We ran CCSD(T)//ωB97X-D3(BJ) on the gas-phase protolysis BCl3 + CH3C(O)OH → BCl2OC(CH3)(O) + HCl and found that its ΔrH(298 K) is -20.4 kJ mol⁻¹.

We ran r²SCAN on a free-standing 0.46 nm diameter [0001] nanowire of Ta2N (space group P-3m1) (6 atoms per repeat, as Ta4N2) and found that its fractional coordination loss 1 − ⟨Z⟩/Z_bulk of the ideal cut (neighbors within 2.61 Å) is 50 % and its undercoordinated atom fraction (as cut, before relaxation) is 100 %.

When an In atom (neighbours O at 2.12, 2.12, 2.14 and 2.16 Å; H at 1.80 Å; nearest metal Zn at 2.98 Å; 1.8 Å from the defect) at interstitial H (charge -1; as H on metal; nearest metals In at 1.8 Å, In at 2.2 Å, Zn at 2.4 Å, Ga at 3.1 Å and Ga at 3.3 Å) in amorphous InGaZnO4 is calculated with LAK ΔSCF on r2SCAN geometries (remark: not checked against measurements; a learned potential made the glass; usually not the lowest form at this charge; includes a lasting rearrangement of the glass; without the cell's charged background, about 0.2 eV higher per unit of positive charge), the indium 3d core-level binding energy minus its mean value in the film without defects is 0.09 eV.

We ran r2SCAN + defect scattering theory on the rearranged configuration of C initially on the Ca site in Al4Ca (space group I4/mmm) (remark: not checked against measurements; a host atom left its site as it relaxed; may depend on the cell's size) and found that its direction-averaged residual resistivity per atomic percent in the dilute limit is 84.3 μΩ cm per at.%, its residual resistivity increase per at.% of defects along [100], dilute limit is 45.8 μΩ cm per at.% and its out-of-plane (c-axis) residual resistivity per at.%, dilute limit is 161 μΩ cm per at.%.

We ran HSE06 ΔSCF on HSE06+D3(BJ) geometries on an O atom (bonded to 2 Hf at 1.91 to 1.97 Å with an angle of 122°; 2.3 Å from the defect's centre; 1.2 Å into the amorphous HfO2 from the interface) at an O vacancy (charge +2; 3.2 Å into the amorphous HfO2 from the interface) in a stack of amorphous HfO2 on single-layer WS2 (remark: atoms' shifts narrowly missed their lab check; one small model of the interface) and found that its O 1s binding energy shift with respect to the same atom without the defect is 1.03 eV.

We ran r2SCAN+rVV10 on a short-circuited TaC(111)/ZnO(0001)/TaC(111) capacitor with a wurtzite film and C-terminated electrodes (8 cation layers, rock-salt TaC strained to match the film, abrupt interfaces, single domain, layers numbered along the polarization direction) (remark: not checked against measurements) and found that its cation–anion polar displacement along the film normal in cation plane 7 is 0.66 angstrom and its cation–anion polar displacement along the film normal in cation plane 8 is 0.70 angstrom.

We ran PBE0-D3(BJ)//ωB97X-D3(BJ) on the gas-phase ligand exchange InF3 + SiH2I2 → InF2I + SiH2FI (remark: not checked against measurements) and found that its ΔrH(298 K) is -144.7 kJ mol⁻¹.

When the etch step (*Ge)2(*GeH)Ge(SH) + HBr(g) → (*Ge)2GeBr(SH) + *GeH2 (HBr breaking the Ge-Ge dimer bond) on Ge(100)-(2×1), with one SH and one H on each dimer, and every SH on the same side of the row (at a site where one Ge atom starts bonded to S at 2.26, Ge at 2.45, Ge at 2.46, Ge at 2.50 Å, 1.28 nm² cell) is calculated with r2SCAN+rVV10 (remark: this method missed its lab check on barriers; a lower path may exist), the barrier height measured from the adsorbed state is 1.21 eV, the TS energy relative to separated reactants is 0.85 eV and the reverse reaction barrier is 0.93 eV.

We ran LAK on r2SCAN geometries on an O atom (bonded to 3 In and 1 Zn; 2.75 Å from the defect) at an O vacancy with one H 2.6 Å away (charge -1; as H on metal; the missing O was bonded to 2 In and 2 Zn; the metals nearest to the vacant site are In at 1.6 Å, In at 1.9 Å, Zn at 2.6 Å, Zn at 2.7 Å and Zn at 2.9 Å) in amorphous phase of In-Ga-Zn-O with 5:1:6 cation stoichiometry (remark: such values missed their lab check; a learned potential made the glass; it may ionize in a larger cell; metals trap two of the electrons, and in HSE06 such forms are almost never as stable as charge +1) and found that its electric quadrupole coupling constant C_Q of the O-17 nucleus is 1.60 MHz.

We ran PBEsol on HSE06 geometries on the Si_Hf-Si_Hf associate in baddeleyite-type HfO2 (+1 charge state, S = 1/2, symmetry close to C1) and found that its total spin population on the Hf atoms is -0.01 electrons, its total spin population on the O atoms is 1.01 electrons and its total spin population on the Si atoms is 0.00 electrons.

We ran HSE06 on Y on Zr's site in monoclinic ZrO2 (space group P21/c) (net spin 1 μB at charge 0 and 0 μB at charge -1) (remark: the same atoms are lower as another defect; such energies were too low in their lab check) and found that its classical (Franck-Condon) emission energy for radiative electron capture at charge 0 is 3.49 eV.

When Bi_Ti substitutional defect in amorphous TiSi (mean across local environments, one per site) is calculated with RPBE on r2SCAN geometries (remark: not checked against measurements; a learned potential made the glass; some hops end in hardly any well; only 2 sites gave a value; sites were chosen for an easy hop of the host's atom), the Em into a neighbouring V_Ti is 0.27 eV.

We ran r²SCAN on a freestanding (10-11) thin film (t = 1.07 nm) of VSi2 (space group P6222) ([1-210] transport at 300 K, 23-atomic-layer slab with two Si-terminated surfaces, each cleaved 0.60 Å above the underlying Si layer, from projections onto atom-centered spheres) (remark: magnetic here, unlike the bulk, perhaps spuriously; functionals differ widely on its moments) and found that its proportion of the total ballistic conductance G_bal in atomic plane 7 from the top (a plane of silicon) is 0.3 %, its proportion of the total ballistic conductance G_bal in atomic plane 8 from the top (a plane of silicon) is 0.4 %, its proportion of the total ballistic conductance G_bal in atomic plane 9 from the top (a plane of silicon) is 0.4 %, its proportion of the total ballistic conductance G_bal in atomic plane 10 from the top (a plane of silicon) is 0.3 %, its layer-resolved ballistic conductance fraction (layer 11 from the top, mixed V–Si plane) is 10.3 % and its proportion of the total ballistic conductance G_bal in atomic plane 12 from the top (a plane of vanadium) is 7.8 %.

We ran HSE06 on r2SCAN geometries on As substituting for P at the P core of a 90° Shockley partial in InP (space group F-43m) (Burgers vector 1/6⟨112⟩, line along ⟨110⟩, glide plane (111), core structure: glide set, with the double-period reconstruction, one defect per 16.7 Å of line) (remark: the same calculation in r2SCAN missed its lab check in Si) and found that its segregation energy to the dislocation for charge state 0, sign chosen so that positive means attraction is 0.10 eV.

We ran PBEsol (partly with r2SCAN force constants) + T-matrix on Fe_Al in AlN (neutral defect with 5 unpaired electrons) (remark: not checked against measurements; leaves out scattering by the defect's spin or reorientation) and found that its frequency of the lowest phonon-scattering resonance, sharp or broad, determined from scattering phase shifts is 5.9 THz.

When Ir(acac)(CO)2 on Ir(211) at a precoverage of 2.2 B per nm² (1.82 nm² cell, acac: acetylacetonate) is calculated with rev-vdW-DF2 (remark: this method missed its lab check on clean surfaces), the adsorbate binding energy (negative = attractive) is -3.53 eV.